Formula	Symmetry	Case	Method	Band gap of a free layer in HSE06 [eV]
PbBiCuO₂Se	P4/nmm	orbitals: Bi Cu O Pb Se	the single-layer tool (HSE06, on r²SCAN+rVV10's structure)	1.25
PbBiCuO₂Te	P4/nmm	orbitals: Bi Cu O Pb Te	the single-layer tool (HSE06, on r²SCAN+rVV10's structure)	0.79